Calculated properties

Mg3HgO4 in P3m1 | DFT-PBEsol | lowest optical phonon frequency at Γ (imaginary shown as negative) 25.74 cm-1 | directionally averaged lattice thermal conductivity κ_L at room temperature 6.773 W/m·K | phonon thermal conductivity perpendicular to the c-axis at room temperature 9.864 W/m·K | c-axis lattice thermal conductivity at room temperature 0.592 W/m·K | isotropic average of the lattice thermal conductivity tensor at room temperature in the absence of isotopic disorder 6.967 W/m·K
CaSF in C2/m | DFT-r2SCAN | V/N 17.7 A^3/atom